When the point defect Pt_Si in 4H-silicon carbide [P63mc] (4H polytype, charge -2, spin 1, on the hexagonal site of Si, about C3v symmetry, nucleus: Pt with 4 C at 2.09 to 2.13 Å, part of the defect and with the most spin) is calculated with DFT-HSE06 (remark: the ground state is unsure), the integrated spin magnetization in the atom's Voronoi volume is 0.770 electrons, the l = 0 projected spin population in the atom's PAW sphere is 0.001 electrons, the p-projected spin magnetization within the atom's PAW sphere is 0.050 electrons and the d-projected spin magnetization within the atom's PAW sphere is 0.513 electrons. We ran PBEsol on HSE06 geometries on C on O's site next to a vacancy of O in HfO2 [Pca21] (charge +3, spin 1/2, on the O site with 3 Hf at a mean 2.10 Å and the O site with 4 Hf at a mean 2.18 Å, about C1 symmetry, nucleus: Hf with 5 O at 2.05 to 2.13 Å and 1 C at 2.20 Å, 2.2 Å from the atom with the most spin) (remark: the electron may be partly the host's own) and found that its integrated spin magnetization in the atom's Voronoi volume is 0.064 electrons.